Relaxed structures from a DFT study of the reaction N-SiH3* + N2H4 → N-SiH2(NHNH2)* + H2 (co-reactant's ligand exchange; following N-H* + SiH3(NiPr2) → N-SiH3* + HNiPr2; the grafted Si is bonded to one NH of the surface) on β-Si3N4(0001) with 6.0 NH2 and 6.0 NH per nm²

They can include metastable forms, forms that only their symmetry keeps from distorting, and reference structures, such as a clean host or a free molecule. Many lattices were held, and may come from another functional. Learned potentials proposed many of the starting structures, and made any amorphous part.

A slab (51 H, 71 N and 46 Si atoms), relaxed in r2SCAN+rVV10 with the first 60 atoms held:
168
Lattice="13.1581 0 0 -6.5791 11.3953 0 0 0 27.5" pbc="T T F"
H 10.907 0.976 6
H 6.859 1.361 6
H 1.971 1.461 6
H 4.328 4.775 6
H 0.28 5.159 6
H 8.55 5.26 6
H -2.251 8.573 6
H 6.859 8.958 6
H 1.971 9.058 6
H 4.546 1.866 6.36
H -0.657 2.727 6.36
H 9.269 3.005 6.359
H -2.033 5.664 6.36
H 5.922 6.525 6.36
H 2.689 6.803 6.359
H 4.546 9.463 6.36
H -0.657 10.323 6.36
H -3.89 10.602 6.359
N 8.772 0 7.197
Si 10.487 0.212 7.197
Si 7.731 1.379 7.197
Si 1.52 2.207 7.197
N -0.203 2.392 7.197
N 4.609 2.426 7.197
N 8.752 2.779 7.197
N 2.193 3.798 7.197
Si 3.908 4.011 7.197
Si 1.152 5.177 7.197
Si 8.099 6.006 7.197
N -1.97 6.225 7.197
N 6.376 6.191 7.197
N 2.173 6.577 7.197
N -4.386 7.597 7.197
Si -2.672 7.809 7.197
Si 7.731 8.975 7.197
Si 1.52 9.804 7.197
N -0.203 9.989 7.197
N 4.609 10.023 7.197
N -4.406 10.375 7.197
N 4.386 0 8.649
N 10.985 1.02 8.649
N 1.97 1.372 8.649
N 6.783 1.406 8.649
Si 5.059 1.591 8.649
Si -1.152 2.42 8.649
Si 9.251 3.586 8.649
N -2.193 3.799 8.649
N 4.406 4.818 8.649
N 0.203 5.205 8.649
N 8.549 5.171 8.649
Si -1.52 5.389 8.649
Si 5.427 6.218 8.649
Si 2.672 7.384 8.649
N 4.386 7.597 8.649
N -2.173 8.617 8.649
N 1.97 8.969 8.649
N 6.782 9.003 8.649
Si 5.059 9.188 8.649
Si -1.152 10.017 8.649
Si -3.908 11.183 8.649
Si 10.492 0.2 10.101
Si 7.74 1.389 10.101
Si 1.504 2.208 10.101
N -0.22 2.393 10.094
N 4.617 2.414 10.092
N 8.76 2.792 10.094
N 2.193 3.799 10.132
Si 3.914 3.997 10.099
Si 1.159 5.19 10.102
Si 8.086 6.006 10.102
N -1.962 6.211 10.094
N 6.36 6.19 10.096
N 2.185 6.59 10.095
N -4.387 7.597 10.131
Si -2.665 7.797 10.102
Si 7.738 8.987 10.101
Si 1.505 9.802 10.105
N -0.219 9.985 10.092
N 4.618 10.009 10.096
N -4.401 10.389 10.092
N 2.193 11.392 10.131
Si 5.08 1.579 11.547
Si -3.909 11.2 11.549
N 10.988 1.004 11.553
N 1.949 1.374 11.554
N 6.797 1.421 11.552
Si -1.166 2.409 11.554
Si 9.243 3.6 11.558
N 10.963 3.8 11.646
N 4.412 4.799 11.558
N 0.216 5.224 11.557
N 8.529 5.175 11.557
Si -1.507 5.386 11.556
Si 5.418 6.206 11.556
Si 2.669 7.402 11.554
N -2.169 8.597 11.555
N 1.945 8.968 11.563
N 6.796 9.019 11.559
Si 5.076 9.189 11.559
Si -1.164 10.003 11.552
N -2.193 11.392 11.631
N 4.389 7.598 11.658
N -0.158 2.426 12.933
N 4.554 2.434 12.926
N 8.746 2.727 12.939
N 6.421 6.213 12.942
N -2.02 6.251 12.937
N 2.199 6.503 12.937
N -0.165 10.025 12.931
N 4.558 10.059 12.936
N -4.391 10.325 12.933
Si 10.47 0.238 13.02
Si 7.716 1.365 13.025
Si 1.533 2.203 13.017
Si 3.894 4 13.003
Si 1.143 5.153 13.018
Si 8.12 6.007 13.023
Si -2.68 7.825 13.022
Si 7.734 8.969 13.016
Si 1.525 9.81 13.029
N 8.767 0.001 13.182
N 2.193 3.792 13.179
N 8.769 7.599 13.184
H 4.144 1.798 13.612
H 9.503 2.675 13.623
H -0.498 3.102 13.619
H -2.431 5.617 13.624
H 2.981 6.407 13.582
H 6.084 6.888 13.627
H 4.165 9.432 13.636
H -3.63 10.275 13.612
H -0.51 10.696 13.618
H 1.929 7.951 14.35
N 10.909 1.154 14.413
N 6.715 1.288 14.42
N 2.093 1.373 14.426
N 4.376 4.85 14.446
N 0.145 5.096 14.424
N 8.675 5.179 14.43
N -2.24 8.727 14.425
N 2.007 8.961 14.44
N 6.735 8.955 14.431
H 1.795 0.415 14.548
H 11.891 1.366 14.534
H 5.378 5.006 14.505
H 6.051 2.026 14.597
H 8.386 4.221 14.573
H -0.516 5.851 14.551
H -1.259 8.933 14.567
H 6.143 9.768 14.56
H 5.021 8.016 15.154
H 10.499 0.812 15.274
H 7.15 0.934 15.261
H 1.996 1.9 15.284
H 4.051 4.357 15.272
H 0.644 4.901 15.282
H 8.646 5.716 15.287
H -2.681 8.421 15.283
H 7.221 8.735 15.294
H 4.061 6.73 15.454
N 4.341 7.642 15.817
Si 2.305 9.571 16.017
H 3.623 10.225 16.228
H 1.316 10.669 16.281
N 5.054 7.497 17.059
H 2.046 8.565 17.076
H 5.428 6.554 17.151
H 4.375 7.617 17.806

A slab (51 H, 71 N and 46 Si atoms), relaxed in r2SCAN+rVV10 with the first 60 atoms held:
168
Lattice="13.1581 0 0 -6.5791 11.3953 0 0 0 27.5" pbc="T T F"
H 10.907 0.976 6
H 6.859 1.361 6
H 1.971 1.461 6
H 4.328 4.775 6
H 0.28 5.159 6
H 8.55 5.26 6
H -2.251 8.573 6
H 6.859 8.958 6
H 1.971 9.058 6
H 4.546 1.866 6.36
H -0.657 2.727 6.36
H 9.269 3.005 6.359
H -2.033 5.664 6.36
H 5.922 6.525 6.36
H 2.689 6.803 6.359
H 4.546 9.463 6.36
H -0.657 10.323 6.36
H -3.89 10.602 6.359
N 8.772 0 7.197
Si 10.487 0.212 7.197
Si 7.731 1.379 7.197
Si 1.52 2.207 7.197
N -0.203 2.392 7.197
N 4.609 2.426 7.197
N 8.752 2.779 7.197
N 2.193 3.798 7.197
Si 3.908 4.011 7.197
Si 1.152 5.177 7.197
Si 8.099 6.006 7.197
N -1.97 6.225 7.197
N 6.376 6.191 7.197
N 2.173 6.577 7.197
N -4.386 7.597 7.197
Si -2.672 7.809 7.197
Si 7.731 8.975 7.197
Si 1.52 9.804 7.197
N -0.203 9.989 7.197
N 4.609 10.023 7.197
N -4.406 10.375 7.197
N 4.386 0 8.649
N 10.985 1.02 8.649
N 1.97 1.372 8.649
N 6.783 1.406 8.649
Si 5.059 1.591 8.649
Si -1.152 2.42 8.649
Si 9.251 3.586 8.649
N -2.193 3.799 8.649
N 4.406 4.818 8.649
N 0.203 5.205 8.649
N 8.549 5.171 8.649
Si -1.52 5.389 8.649
Si 5.427 6.218 8.649
Si 2.672 7.384 8.649
N 4.386 7.597 8.649
N -2.173 8.617 8.649
N 1.97 8.969 8.649
N 6.782 9.003 8.649
Si 5.059 9.188 8.649
Si -1.152 10.017 8.649
Si -3.908 11.183 8.649
Si 10.491 0.201 10.101
Si 7.737 1.39 10.108
Si 1.505 2.207 10.101
N -0.219 2.389 10.094
N 4.62 2.411 10.096
N 8.76 2.791 10.089
N 2.193 3.798 10.132
Si 3.915 3.996 10.101
Si 1.16 5.189 10.101
Si 8.084 6.007 10.1
N -1.96 6.214 10.093
N 6.359 6.191 10.094
N 2.181 6.592 10.095
N -4.388 7.598 10.129
Si -2.667 7.797 10.099
Si 7.737 8.987 10.101
Si 1.506 9.805 10.102
N -0.22 9.988 10.097
N 4.616 10.01 10.094
N -4.4 10.389 10.094
N 2.192 11.393 10.131
Si 9.251 3.603 11.545
N 10.988 0.999 11.555
N 1.95 1.375 11.556
N 6.803 1.418 11.565
Si 5.087 1.586 11.559
Si -1.165 2.403 11.556
N -2.188 3.798 11.636
N 4.408 4.803 11.555
N 0.217 5.223 11.556
N 8.533 5.176 11.551
Si -1.503 5.382 11.55
Si 5.414 6.207 11.554
Si 2.666 7.402 11.556
N -2.176 8.6 11.555
N 1.944 8.973 11.561
N 6.793 9.017 11.555
Si 5.073 9.188 11.555
Si -1.17 10.006 11.552
Si -3.913 11.2 11.553
N 4.383 0.001 11.651
N 4.385 7.6 11.651
N -0.157 2.419 12.937
N 4.55 2.451 12.93
N 8.766 2.732 12.918
N -2.021 6.242 12.932
N 6.42 6.216 12.936
N 2.187 6.515 12.942
N -0.167 10.012 12.934
N 4.561 10.059 12.934
N -4.407 10.319 12.935
Si 10.468 0.238 13.026
Si 1.536 2.209 13.015
Si 3.894 4.022 13.015
Si 1.141 5.159 13.019
Si 8.114 5.998 13.017
Si -2.688 7.81 13.009
Si 7.72 8.955 13.017
Si 1.527 9.816 13.022
Si 7.731 1.385 13.053
N 2.19 3.798 13.183
N 8.766 7.592 13.178
N 2.185 11.394 13.189
H 4.162 1.823 13.633
H 9.498 2.721 13.628
H -0.503 3.089 13.624
H -2.441 5.607 13.612
H 2.971 6.419 13.593
H 6.082 6.895 13.619
H 4.211 9.42 13.644
H -3.649 10.27 13.614
H -0.582 10.539 13.697
N 10.901 1.145 14.421
N 2.088 1.37 14.434
N 4.339 4.924 14.422
N 0.142 5.099 14.426
N 8.672 5.167 14.424
H 1.809 7.946 14.353
N -2.235 8.678 14.44
N 1.973 8.948 14.442
N 6.722 8.892 14.428
H 1.735 0.426 14.539
N 6.877 1.548 14.521
H 6.163 2.267 14.494
H 5.322 5.132 14.542
H -0.532 5.843 14.549
H 11.876 1.338 14.597
H 8.357 4.217 14.574
H -1.24 8.777 14.611
H 6.076 9.654 14.588
H 6.506 0.753 15.034
H 10.393 0.918 15.265
H 1.92 1.907 15.278
H 3.93 4.577 15.281
H 0.646 4.918 15.285
H 8.619 5.708 15.278
H -2.664 8.294 15.274
H 7.212 8.642 15.277
H -2.264 10.61 15.425
Si 2.364 9.545 15.994
H 3.801 9.929 16.128
N -1.645 11.105 16.064
H 4.447 0.53 16.419
H 1.586 10.759 16.364
H 2.098 8.483 17
N -1.29 10.181 17.101
H -0.378 10.451 17.451
H -1.944 10.218 17.878

A slab (51 H, 71 N and 46 Si atoms), relaxed in r2SCAN+rVV10 with the first 60 atoms held:
168
Lattice="13.1581 0 0 -6.5791 11.3953 0 0 0 27.5" pbc="T T F"
H 10.907 0.976 6
H 6.859 1.361 6
H 1.971 1.461 6
H 4.328 4.775 6
H 0.28 5.159 6
H 8.55 5.26 6
H -2.251 8.573 6
H 6.859 8.958 6
H 1.971 9.058 6
H 4.546 1.866 6.36
H -0.657 2.727 6.36
H 9.268 3.005 6.359
H -2.033 5.664 6.36
H 5.922 6.525 6.36
H 2.69 6.803 6.359
H 4.546 9.463 6.36
H -0.657 10.323 6.36
H -3.89 10.602 6.359
N 8.772 0 7.197
Si 10.487 0.212 7.197
Si 7.731 1.378 7.197
Si 1.52 2.207 7.197
N -0.203 2.392 7.197
N 4.609 2.426 7.197
N 8.752 2.779 7.197
N 2.193 3.798 7.197
Si 3.908 4.011 7.197
Si 1.152 5.177 7.197
Si 8.099 6.006 7.197
N -1.97 6.225 7.197
N 6.376 6.19 7.197
N 2.173 6.577 7.197
N -4.386 7.597 7.197
Si -2.672 7.809 7.197
Si 7.731 8.975 7.197
Si 1.52 9.804 7.197
N -0.203 9.989 7.197
N 4.609 10.023 7.197
N -4.406 10.375 7.197
N 4.386 0 8.649
N 10.985 1.02 8.649
N 1.97 1.372 8.649
N 6.782 1.406 8.649
Si 5.059 1.591 8.649
Si -1.152 2.42 8.649
Si 9.251 3.586 8.649
N -2.193 3.798 8.649
N 4.406 4.818 8.649
N 0.203 5.205 8.649
N 8.549 5.171 8.649
Si -1.52 5.39 8.649
Si 5.427 6.218 8.649
Si 2.672 7.384 8.649
N 4.386 7.597 8.649
N -2.173 8.617 8.649
N 1.97 8.969 8.649
N 6.782 9.003 8.649
Si 5.059 9.188 8.649
Si -1.152 10.017 8.649
Si -3.908 11.183 8.649
Si 10.493 0.202 10.103
Si 7.738 1.39 10.103
Si 1.505 2.208 10.102
N -0.22 2.392 10.095
N 4.619 2.414 10.094
N 8.76 2.791 10.094
N 2.192 3.799 10.128
Si 3.913 3.998 10.101
Si 1.158 5.189 10.103
Si 8.086 6.006 10.102
N -1.963 6.212 10.093
N 6.361 6.192 10.093
N 2.183 6.59 10.094
N -4.386 7.597 10.133
Si -2.665 7.797 10.102
Si 7.739 8.987 10.101
Si 1.504 9.803 10.101
N -0.219 9.988 10.094
N 4.617 10.011 10.094
N -4.4 10.39 10.095
N 2.193 11.393 10.137
N 4.383 -0.001 11.642
N 10.99 1.001 11.558
N 1.95 1.377 11.554
N 6.797 1.416 11.557
Si 5.077 1.584 11.554
Si -1.161 2.409 11.56
Si 9.245 3.601 11.557
N -2.194 3.798 11.647
N 4.415 4.804 11.553
N 0.214 5.226 11.556
N 8.526 5.173 11.557
Si -1.507 5.386 11.555
Si 5.419 6.208 11.553
Si 2.671 7.397 11.554
N 4.389 7.599 11.648
N -2.169 8.6 11.556
N 1.948 8.968 11.558
N 6.795 9.019 11.556
Si 5.077 9.186 11.553
Si -1.168 10.006 11.552
Si -3.916 11.201 11.557
N -0.154 2.425 12.94
N 4.562 2.446 12.933
N 8.754 2.72 12.937
N -2.033 6.249 12.932
N 6.419 6.224 12.938
N 2.198 6.51 12.942
N -0.162 10.027 12.931
N 4.559 10.052 12.934
N -4.411 10.329 12.941
Si 10.477 0.233 13.024
Si 7.719 1.363 13.026
Si 1.541 2.212 13.019
Si 3.901 4.018 13.009
Si 1.141 5.155 13.022
Si 8.114 6.009 13.019
Si -2.686 7.826 13.019
Si 7.722 8.965 13.02
Si 1.528 9.811 13.013
N 2.199 3.8 13.159
N 8.767 7.601 13.184
N 2.193 11.391 13.204
H 4.131 1.813 13.608
H 9.514 2.67 13.619
H -0.479 3.113 13.622
H -2.455 5.615 13.612
H 2.985 6.406 13.585
H 6.085 6.912 13.615
H 4.196 9.41 13.634
H -3.657 10.291 13.629
H -0.501 10.705 13.615
H 1.815 7.93 14.326
N 10.922 1.148 14.416
N 6.715 1.293 14.424
N 2.121 1.405 14.429
N 4.357 4.881 14.446
N 0.143 5.102 14.423
N 8.672 5.173 14.423
N -2.237 8.726 14.423
N 1.986 8.931 14.427
N 6.714 8.895 14.427
H 11.9 1.382 14.524
H 5.346 5.099 14.499
H -0.561 5.828 14.478
H -1.253 8.931 14.546
H 1.801 0.469 14.628
H 6.037 2.028 14.564
H 8.372 4.216 14.551
H 6.079 9.668 14.579
H 10.518 0.82 15.283
H 7.177 1.022 15.282
H 2.171 1.988 15.256
H 4.065 4.346 15.264
H 0.683 5.069 15.287
H 8.616 5.702 15.283
H -2.65 8.389 15.283
H 7.216 8.666 15.276
Si 2.3 9.532 15.99
H 2.903 5.785 16.073
H 3.667 10.113 16.13
H 1.355 10.594 16.436
N 2.283 5.381 16.773
H 2.207 8.412 16.965
N 2.807 4.084 17.094
H 2.034 3.521 17.431
H 2.276 6 17.579
H 3.498 4.128 17.84

A slab (49 H, 71 N and 46 Si atoms), relaxed in r2SCAN+rVV10 with the first 60 atoms held:
166
Lattice="13.1581 0 0 -6.5791 11.3953 0 0 0 27.5" pbc="T T F"
H 10.907 0.976 6
H 6.859 1.361 6
H 1.971 1.461 6
H 4.328 4.775 6
H 0.28 5.159 6
H 8.55 5.26 6
H -2.251 8.573 6
H 6.859 8.958 6
H 1.971 9.058 6
H 4.546 1.866 6.36
H -0.657 2.727 6.36
H 9.269 3.005 6.359
H -2.033 5.664 6.36
H 5.922 6.525 6.36
H 2.689 6.803 6.359
H 4.546 9.463 6.36
H -0.657 10.323 6.36
H -3.89 10.602 6.359
N 8.772 0 7.197
Si 10.487 0.212 7.197
Si 7.731 1.379 7.197
Si 1.52 2.207 7.197
N -0.203 2.392 7.197
N 4.609 2.426 7.197
N 8.752 2.779 7.197
N 2.193 3.798 7.197
Si 3.908 4.011 7.197
Si 1.152 5.177 7.197
Si 8.099 6.006 7.197
N -1.97 6.225 7.197
N 6.376 6.191 7.197
N 2.173 6.577 7.197
N -4.386 7.597 7.197
Si -2.672 7.809 7.197
Si 7.731 8.975 7.197
Si 1.52 9.804 7.197
N -0.203 9.989 7.197
N 4.609 10.023 7.197
N -4.406 10.375 7.197
N 4.386 0 8.649
N 10.985 1.02 8.649
N 1.97 1.372 8.649
N 6.783 1.406 8.649
Si 5.059 1.591 8.649
Si -1.152 2.42 8.649
Si 9.251 3.586 8.649
N -2.193 3.799 8.649
N 4.406 4.818 8.649
N 0.203 5.205 8.649
N 8.549 5.171 8.649
Si -1.52 5.389 8.649
Si 5.427 6.218 8.649
Si 2.672 7.384 8.649
N 4.386 7.597 8.649
N -2.173 8.617 8.649
N 1.97 8.969 8.649
N 6.782 9.003 8.649
Si 5.059 9.188 8.649
Si -1.152 10.017 8.649
Si -3.908 11.183 8.649
Si 10.493 0.201 10.101
Si 7.739 1.389 10.101
Si 1.505 2.208 10.101
N -0.219 2.392 10.095
N 4.617 2.413 10.095
N 8.761 2.791 10.094
N 2.193 3.799 10.131
Si 3.914 3.998 10.101
Si 1.159 5.189 10.101
Si 8.086 6.007 10.101
N -1.961 6.212 10.094
N 6.361 6.19 10.094
N 2.181 6.59 10.093
N -4.386 7.597 10.13
Si -2.665 7.798 10.102
Si 7.739 8.987 10.1
Si 1.506 9.803 10.103
N -0.219 9.988 10.094
N 4.617 10.01 10.094
N -4.399 10.39 10.094
N 2.194 11.393 10.132
N 4.385 0 11.646
N 10.991 1.002 11.555
N 1.952 1.376 11.555
N 6.795 1.416 11.552
Si 5.077 1.586 11.556
Si -1.163 2.409 11.557
Si 9.245 3.601 11.556
N -2.194 3.799 11.65
N 4.412 4.801 11.554
N 0.215 5.22 11.556
N 8.532 5.174 11.554
Si -1.506 5.387 11.557
Si 5.418 6.206 11.555
Si 2.67 7.4 11.553
N 4.388 7.597 11.649
N -2.171 8.602 11.554
N 1.95 8.97 11.559
N 6.795 9.017 11.554
Si 5.076 9.184 11.554
Si -1.165 10.005 11.554
Si -3.912 11.199 11.555
N -0.155 2.423 12.938
N 4.572 2.454 12.937
N 8.748 2.724 12.936
N 6.424 6.219 12.937
N -2.013 6.256 12.938
N 2.192 6.511 12.938
N -0.16 10.013 12.931
N 4.561 10.053 12.935
N -4.407 10.325 12.938
Si 10.473 0.232 13.019
Si 7.717 1.362 13.018
Si 1.539 2.208 13.018
Si 3.901 4.021 13.016
Si 1.145 5.156 13.016
Si 8.12 6.009 13.016
Si -2.678 7.829 13.022
Si 7.724 8.961 13.015
Si 1.53 9.813 13.02
N 8.771 -0.001 13.18
N 2.196 3.797 13.18
N -4.386 7.599 13.176
H 4.178 1.822 13.635
H 9.505 2.673 13.62
H -0.494 3.104 13.62
H -2.429 5.624 13.624
H 2.98 6.409 13.583
H 6.087 6.903 13.615
H 4.187 9.414 13.633
H -3.643 10.269 13.614
H -0.521 10.648 13.642
H 1.833 7.929 14.29
N 10.91 1.139 14.421
N 6.731 1.293 14.436
N 2.099 1.374 14.427
N 4.336 4.935 14.417
N 0.146 5.098 14.424
N 8.683 5.177 14.422
N -2.267 8.727 14.437
N 2.001 8.927 14.426
N 6.719 8.892 14.423
H 1.783 0.42 14.545
H 11.891 1.351 14.548
H -0.516 5.853 14.547
H 6.136 2.088 14.627
H 8.38 4.222 14.554
H 5.315 5.149 14.55
H 6.074 9.657 14.57
H -1.302 8.92 14.675
H 7.257 0.984 15.249
H 10.491 0.795 15.276
H 1.997 1.905 15.283
H 3.897 4.63 15.276
H 0.654 4.917 15.281
H 8.628 5.71 15.28
H -2.774 8.426 15.26
H 7.217 8.666 15.275
Si 2.227 9.405 16.04
H -0.817 10.975 16.034
H 3.511 10.117 16.306
N -0.3 10.212 16.468
N 1.073 10.574 16.578
H 2.214 8.147 16.841
H 1.295 11.228 17.321
H -0.7 10.017 17.381

A slab (49 H, 71 N and 46 Si atoms), relaxed in r2SCAN+rVV10 with the first 60 atoms held:
166
Lattice="13.1581 0 0 -6.5791 11.3953 0 0 0 27.5" pbc="T T F"
H 10.907 0.976 6
H 6.859 1.361 6
H 1.971 1.461 6
H 4.328 4.775 6
H 0.28 5.159 6
H 8.55 5.26 6
H -2.251 8.573 6
H 6.859 8.958 6
H 1.971 9.058 6
H 4.546 1.866 6.36
H -0.657 2.727 6.36
H 9.269 3.005 6.359
H -2.033 5.664 6.36
H 5.922 6.525 6.36
H 2.689 6.803 6.359
H 4.546 9.463 6.36
H -0.657 10.323 6.36
H -3.89 10.602 6.359
N 8.772 0 7.197
Si 10.487 0.212 7.197
Si 7.731 1.379 7.197
Si 1.52 2.207 7.197
N -0.203 2.392 7.197
N 4.609 2.426 7.197
N 8.752 2.779 7.197
N 2.193 3.798 7.197
Si 3.908 4.011 7.197
Si 1.152 5.177 7.197
Si 8.099 6.006 7.197
N -1.97 6.225 7.197
N 6.376 6.191 7.197
N 2.173 6.577 7.197
N -4.386 7.597 7.197
Si -2.672 7.809 7.197
Si 7.731 8.975 7.197
Si 1.52 9.804 7.197
N -0.203 9.989 7.197
N 4.609 10.023 7.197
N -4.406 10.375 7.197
N 4.386 0 8.649
N 10.985 1.02 8.649
N 1.97 1.372 8.649
N 6.783 1.406 8.649
Si 5.059 1.591 8.649
Si -1.152 2.42 8.649
Si 9.251 3.586 8.649
N -2.193 3.799 8.649
N 4.406 4.818 8.649
N 0.203 5.205 8.649
N 8.549 5.171 8.649
Si -1.52 5.389 8.649
Si 5.427 6.218 8.649
Si 2.672 7.384 8.649
N 4.386 7.597 8.649
N -2.173 8.617 8.649
N 1.97 8.969 8.649
N 6.782 9.003 8.649
Si 5.059 9.188 8.649
Si -1.152 10.017 8.649
Si -3.908 11.183 8.649
N 8.774 -0.001 10.13
Si 10.494 0.201 10.103
Si 7.74 1.39 10.101
Si 1.505 2.21 10.101
N -0.22 2.391 10.095
N 4.62 2.416 10.091
N 8.762 2.792 10.094
N 2.194 3.799 10.127
Si 3.915 3.999 10.105
Si 1.161 5.188 10.101
Si 8.084 6.005 10.101
N -1.96 6.211 10.095
N 6.359 6.189 10.095
N 2.181 6.592 10.096
N -4.386 7.596 10.131
Si -2.664 7.796 10.101
Si 7.739 8.986 10.1
Si 1.506 9.806 10.101
N -0.217 9.989 10.088
N 4.619 10.008 10.098
N -4.403 10.39 10.094
Si 5.081 1.588 11.549
Si -1.172 10.015 11.54
N 4.381 0.006 11.629
N 10.992 0.998 11.559
N 1.949 1.38 11.555
N 6.8 1.417 11.554
Si -1.16 2.405 11.559
Si 9.25 3.599 11.556
N -2.189 3.797 11.649
N 4.41 4.796 11.564
N 0.221 5.22 11.557
N 8.535 5.174 11.555
Si -1.5 5.384 11.556
Si 5.414 6.198 11.557
Si 2.668 7.406 11.552
N -2.166 8.601 11.551
N 1.948 8.977 11.561
N 6.797 9.013 11.558
Si 5.076 9.182 11.558
Si -3.914 11.207 11.551
N 4.388 7.595 11.655
N -0.152 2.417 12.94
N 4.579 2.449 12.928
N 8.755 2.723 12.936
N 6.434 6.229 12.932
N -2.008 6.252 12.937
N 2.176 6.522 12.934
N -0.172 10.047 12.913
N 4.57 10.049 12.942
N -4.397 10.327 12.935
Si 10.479 0.226 13.025
Si 7.722 1.364 13.024
Si 1.544 2.21 13.024
Si 3.907 4.01 13.043
Si 1.148 5.152 13.019
Si 8.13 6.01 13.016
Si -2.667 7.827 13.017
Si 7.741 8.962 13.008
Si 1.513 9.822 13.017
N 2.198 3.8 13.175
N -4.373 7.6 13.181
N 2.196 11.392 13.187
H 4.209 1.819 13.639
H 9.511 2.678 13.622
H -0.497 3.087 13.628
H -2.425 5.62 13.622
H 6.099 6.914 13.607
H -3.639 10.289 13.618
H -0.518 10.711 13.607
H 2.892 6.581 13.653
H 4.263 9.431 13.69
H 1.571 7.958 14.335
N 10.915 1.128 14.43
N 6.731 1.293 14.434
N 2.112 1.386 14.426
N 0.158 5.098 14.43
N 8.687 5.176 14.421
N -2.22 8.727 14.424
N 1.861 8.928 14.447
N 6.762 8.914 14.449
N 4.437 4.716 14.515
H 5.385 5.073 14.502
H -1.238 8.942 14.543
H 1.799 0.444 14.605
H 11.895 1.333 14.57
H 6.09 2.053 14.615
H 8.375 4.223 14.558
H -0.513 5.84 14.574
H 6.12 9.691 14.571
H 3.843 5.349 15.033
H 10.471 0.808 15.282
H 7.219 1.005 15.273
H 2.178 1.943 15.266
H 0.641 4.855 15.284
H 8.641 5.71 15.279
H -2.622 8.378 15.284
H 7.351 8.826 15.271
H 5.282 7.678 15.506
N 4.398 7.683 16.017
Si 2.348 9.339 16.018
N 4.036 9.051 16.236
H 2.178 10.784 16.333
H 4.521 7.198 16.903
H 4.591 9.537 16.933
H 1.536 8.524 16.967
